Computed values

Calculations on the reaction Rh(Me-amd)(CO)2* → Rh(CH3NC(CH3)NCH2)(CO)2* + H* on Al/Rh-terminated RhAl(110) (Me-amd: N,N'-dimethylacetamidinate) with rev-vdW-DF2 yield a C-H distance in the transition state (breaking bond) of 2.00 Å, a magnitude of the transition state's imaginary frequency (rigid slab) of 394 cm-1, a net Bader charge on the adsorbate in the transition state of -0.62 e and a zero-point correction to the forward barrier of -0.19 eV.
With r2SCAN+rVV10, we obtain for Fe lattice-matched in-plane to an Co(0001) substrate (remark: this method missed its lab check on wetting) an energy per atom to add monolayer 1 from the unstrained bulk metal (negative if it wets) of 0.17 eV, an energy per atom to add monolayer 2 from the unstrained bulk metal of 0.09 eV, an energy per atom to add monolayer 3 from the unstrained bulk metal of 0.10 eV, a change in surface energy from the first monolayer, against the bulk metal of 0.50 J/m², a binding energy per atom of the first monolayer against free atoms (positive if bound) of 4.72 eV and an energy per atom to bury the first monolayer under the substrate's top layer of -0.10 eV.
Calculations on a single oxygen atom substituted into the iridium lattice 2.2 Å beneath the (111) face (O does not stay on-site when relaxed) with rev-vdW-DF2 (remark: this method missed its lab check on pure metals) yield a substitution energy (O taken from gaseous H2O minus H2, Ir returned to solid Ir) of 3.72 eV and a segregation energy (from the like site 4.4 Å deep, negative if this site is favored) of -0.46 eV.
With transition-state theory with Eckart tunneling on PBE0-D3(BJ)//ωB97X-D3(BJ), we obtain for the gas-phase oxygen atom transfer reaction RhCl(PF3) + N2O → RhOCl(PF3) + N2 (remark: the same calculation in ωB97M-V missed its lab check on rates) a log10 of the rate constant in cm³ molecule⁻¹ s⁻¹ (100 °C, high-pressure limit) of -23.2, a log10 of the rate constant in cm³ molecule⁻¹ s⁻¹ (200 °C, high-pressure limit) of -21.2, a log10 of the rate constant in cm³ molecule⁻¹ s⁻¹ (300 °C, high-pressure limit) of -19.8 and a log10 of the rate constant in cm³ molecule⁻¹ s⁻¹ (400 °C, high-pressure limit) of -18.8.
With PBE0-D3(BJ)//ωB97X-D3(BJ), we obtain for the gas-phase dissociative electron attachment e⁻ + MoClBr3 → MoBr3⁻ + Cl (remark: not checked against measurements) a thermochemical threshold energy at 0 K of 0.84 eV.
With r2SCAN+rVV10, we obtain for the ligand transfer F* + SiHCl(CH3)2 → Cl* + SiHF(CH3)2, which hands Cl to a top Zn atom (originally bonded to 5 F) on ZnF2 (110) surface (surface unit cell of 1.65 nm²) a length of the new Cl-Zn bond in the product of 2.60 Å.
With transition-state theory on RPBE//r2SCAN+rVV10, we obtain for the etch step CHF3(g) → CHF2 (on 1 Si) + F (on 1 Si) (CHF3 breaking its C-F bond) on bare Si(100), with buckled dimers (p(2×2)) (1.18 nm² cell) (remark: not checked against measurements) a log10 of the rate of crossing the barrier in s⁻¹ (from the gas at 1 Torr, per free site, 25 °C) of -13.7, a log10 of the rate of crossing the barrier in s⁻¹ (from the gas at 1 Torr, per free site, 250 °C) of -7.0 and a log10 of the rate of crossing the barrier in s⁻¹ (from the gas at 1 Torr, per free site, 600 °C) of -3.2.
With RPBE//r2SCAN+rVV10, we obtain for the reaction SiH3CH3(g) → SiH2CH3* + H* (dissociative adsorption; SiH2CH3 goes to the Ge rest atom and H to the Ge adatom) at an adatom and the nearest rest atom (bare Ge and bare Ge) on 2×2 adatom structure of clean Ge(111) (surface cell area 1.66 nm²) (remark: r2SCAN+rVV10 missed its lab check on barriers; a lower path may exist) an activation barrier (from the adsorbed state) of 0.99 eV, a transition-state energy (relative to the separated reactants) of 1.14 eV, a reverse barrier of 1.32 eV and an overall barrier (largest rise from any state to a later one) of 1.14 eV.
With r2SCAN with HSE06 band edges + a hydrogenic model with r2SCAN's band mass, we obtain for interstitial Cu (Cu_i) in B-Ta2O5 in C2/c (under the most favourable growth conditions for the dopant, Δμ_Cu = 0 eV relative to the elemental phase) (remark: a lower state may be missing; not checked against measurements) a formation energy with Fermi level at valence band top (charge 0) of 2.68 eV.
With r2SCAN+rVV10, we obtain for the band of the bend of OH bonded to two Al (the 3rd highest in wavenumber of 4 such; 2 modes per cell) at the reacting site before the step O-H* + SiMe3Cl → O-SiMe3* + HCl on hydroxylated α-Al2O3(0001) (15.3 bridging OH/nm²) (1.4 nm² supercell) (remark: such values missed their lab check in r2SCAN+rVV10; less sure, as it couples to atoms that were held) a harmonic wavenumber of the band's lowest mode of 805 cm-1 and a harmonic wavenumber of the band's highest mode of 815 cm-1.
With r2SCAN ΔSCF on r2SCAN+rVV10 geometries, we obtain for a C atom (in C3H7Si; bonded to 3 H and C) of reacted Si(nPr)Cl3 (split into C3H7Si (on Mo) and 3 × Cl (on Mo)) on Mo(110) (clean surface) (adsorbed at an areal density of 0.89/nm²) (remark: its lab check passed, but had no case like this; other products may be lower; the hole is probably overscreened in this small cell; a charge-transfer final state, so the main line may lie higher) a core-level C 1s binding energy (from the Fermi level, calibrated to one measured line) of 285.18 eV.
Calculations on Cu on Hf's site in HfZrO4 in Pc (polar orthorhombic phase, Hf and Zr in alternate (001) planes, charge +2, spin 3/2, about C1 symmetry, nucleus: O with 1 Hf at 2.04 Å, 1 Zr at 2.15 Å and 1 O at 2.31 Å, 2.88 Å from the atom with the most spin) with HSE06 hybrid DFT (remark: a lower, rearranged state exists) yield a principal ¹⁷O hyperfine value (smallest in size) of 22.3 MHz, a principal ¹⁷O hyperfine value (middle in size) of 23.0 MHz, a principal ¹⁷O hyperfine value (largest in size) of -88.3 MHz and a core-polarization part of the isotropic ¹⁷O hyperfine coupling of 31.8 MHz.